Task: estimate the transition-state theory on optB88-vdW//r2SCAN+rVV10 result for the reaction O-H* + Ru(tmm)(CO)3 → O-Ru(CO)3(tmm·H)* (Ru(tmm)(CO)3 = tricarbonyl(trimethylenemethane)ruthenium) at a full inhibitor layer of (dimethylamino)dimethyl(3,3,3-trifluoropropyl)silane (bound by SiMe2(C2H4CF3)(NMe2) + H* → SiC5H10F3* + C2H7N; 2.1 per nm²), less one molecule per cell, on amorphous SiO₂ surface bearing 4.1 OH groups per nm² (1.45 nm² surface unit cell, gas-phase pressure of 10 Pa) (remark: not checked against measurements; one patch of a glass that a learned potential made; the product can fall back, so it assumes a further step that takes 1 s; the slab has a lower form; with estimated vibrations).
Answer: log10 of the net rate per site in s⁻¹ at 150 °C, for this reaction in the absence of competing ones -5.9, log10 of the net rate per site in s⁻¹ at 250 °C, for this reaction in the absence of competing ones -6.7 and log10 of the net rate per site in s⁻¹ at 350 °C, for this reaction in the absence of competing ones -7.9

Task: estimate the transition-state theory on r2SCAN+rVV10 result for the reaction [C6H6N]* + Ru(acac)2(CO)2 → acac* + [C6H6N]Ru(acac)(CO)2 (Ru(acac)2(CO)2 = bis(acetylacetonato)dicarbonylruthenium) at a full inhibitor layer of aniline (bound by aniline → C6H6N* + ½ H2; 5.4 per nm²) on clean Cu(111) surface (1.48 nm² surface unit cell, gas-phase pressure of 10 Pa) (remark: not checked against measurements; a surface atom is drawn up, over an unknown barrier; from a constrained structure, not a true saddle; the final products' energy is unknown; with estimated vibrations).
Answer: log10 of the net rate per site in s⁻¹ at 150 °C, for this reaction in the absence of competing ones -35.2, log10 of the net rate per site in s⁻¹ at 250 °C, for this reaction in the absence of competing ones -28.9 and log10 of the net rate per site in s⁻¹ at 350 °C, for this reaction in the absence of competing ones -24.6

Q: What does transition-state theory on rev-vdW-DF2//r2SCAN+rVV10 give for the reaction Ru(acac)2(CO)2 → Ru(acac)2(CO)* + CO (Ru(acac)2(CO)2 = bis(acetylacetonato)dicarbonylruthenium) on TiN(111), with a full layer of O in the places of the next N, and H on one O in three (1.62 nm² cell, gas at 10 Pa) (remark: this method missed its lab check on sticking probabilities; the saddle may be that of another motion; with estimated vibrations)?
A: The log10 of the net rate per site in s⁻¹ at 150 °C, for this reaction in the absence of competing ones is -19.4, the log10 of the net rate per site in s⁻¹ at 250 °C, for this reaction in the absence of competing ones is -17.0, the log10 of the net rate per site in s⁻¹ at 350 °C, for this reaction in the absence of competing ones is -15.3 and the log10 of the net rate per site in s⁻¹ at 450 °C, for this reaction in the absence of competing ones is -14.0.

Task: estimate the transition-state theory on r2SCAN+rVV10 result for the reaction O-H* + HfCl4 → O-HfCl3* + HCl at a full inhibitor layer of butanethiol (bound by BuSH + NH2* → C4H9S* + NH3; 3.8 per nm²) on aminated m-HfO₂(001) with 3.8 bridging NH₂/nm² and 3.8 bridging OH/nm² (1.06 nm² surface unit cell, gas-phase pressure of 10 Pa) (remark: not checked against measurements; from a constrained structure, not a true saddle; other bonds change too; the slab has a lower form; the top is only an upper limit; the top may be a constrained point on the way into the layer; with estimated vibrations).
Answer: log10 of the net rate per site in s⁻¹ at 150 °C, for this reaction in the absence of competing ones -3.9, log10 of the net rate per site in s⁻¹ at 250 °C, for this reaction in the absence of competing ones -3.3 and log10 of the net rate per site in s⁻¹ at 350 °C, for this reaction in the absence of competing ones -2.9

Task: estimate the transition-state theory on rev-vdW-DF2//r2SCAN+rVV10 result for the reaction Ru(tmm)(CO)3 → C7H5O3Ru* + H* (by C-H scission; Ru(tmm)(CO)3 = tricarbonyl(trimethylenemethane)ruthenium) at a full inhibitor layer of CF3C2H4SH (bound by CF3C2H4SH → C3H4SF3* + ½ H2; 5.7 per nm²) on clean Ru(0001) surface (1.57 nm² surface unit cell, gas-phase pressure of 10 Pa) (remark: not checked against measurements; a surface atom is drawn up, over an unknown barrier; from a constrained structure, not a true saddle; the final products' energy is unknown; with estimated vibrations).
Answer: log10 of the net rate per site in s⁻¹ at 150 °C, for this reaction in the absence of competing ones -89.5, log10 of the net rate per site in s⁻¹ at 250 °C, for this reaction in the absence of competing ones -72.7 and log10 of the net rate per site in s⁻¹ at 350 °C, for this reaction in the absence of competing ones -61.2

Q: What does transition-state theory on r2SCAN+rVV10 give for the reaction Y(MeCp)3 → C18H20Y* + H* (by C-H scission; Y(MeCp)3 = tris(methylcyclopentadienyl)yttrium) at a full inhibitor layer of (dimethylamino)trimethylsilane (bound by SiMe3(NMe2) → SiC5H14N* + ½ H2; 2.0 per nm²), less one molecule per cell, on clean W(110) surface (1.48 nm² surface unit cell, gas-phase pressure of 10 Pa) (remark: not checked against measurements; assumes that the H is carried off; with estimated vibrations)?
A: The log10 of the net rate per site in s⁻¹ at 150 °C, for this reaction in the absence of competing ones is -0.2, the log10 of the net rate per site in s⁻¹ at 250 °C, for this reaction in the absence of competing ones is 2.3 and the log10 of the net rate per site in s⁻¹ at 350 °C, for this reaction in the absence of competing ones is 3.8.